Computed values

Crystal & Symmetry & Case & Theory & Remark & Result \\
\hline
molybdenum disulfide (MoS₂) & - & S primary knock-on atom (PKA), 2H polytype, bonded to 3 Mo, 150-atom cell at 0 K, at r2SCAN+rVV10's lattice, kicked about 3° off the line of one of its bonds, towards that neighbour, 3° from pointing at a bonded neighbour, 47° from the c axis, on a line that passes 0.1 Å from the Mo atom 2.4 Å ahead, one trajectory after a recoil of 24.8 eV & HSE06 on r2SCAN geometries & not checked against measurements & energy stored in the relaxed damage 6.08 eV \\
GaN & P63mc & recoiling Ga atom, wurtzite structure, bonded to 4 N, 192-atom cell at 0 K, kicked about 3° off [10-10], 59° from pointing at a bonded neighbour, on a line that passes 0.6 Å from the N atom 3.7 Å ahead, one trajectory after a recoil of 51.4 eV & PBEsol on r2SCAN geometries & not checked against measurements & energy stored in the relaxed damage 15.26 eV \\
tungsten diselenide (WSe₂) & - & Se primary knock-on atom (PKA), 2H polytype, bonded to 3 W, 150-atom cell at 0 K, at r2SCAN+rVV10's lattice, kicked about 3° off [10-10], 65° from pointing at a bonded neighbour, on a line that passes 1.5 Å from the W atom 3.9 Å ahead & r2SCAN molecular dynamics & not checked against measurements & energy stored in the relaxed damage (after a recoil of 51.4 eV) 7.64 eV \\